r²SCAN run on CdNb in No. 51, +1% biaxial strain in the (001) plane finished: density of states within about 0.2 eV of the Fermi energy = 0.734 states/eV per atom, ⟨vF⟩ = 4.016 10⁵ m/s, E_strain = 2.530 meV atom⁻¹, average in-plane stress (tensile positive) = 2.436 GPa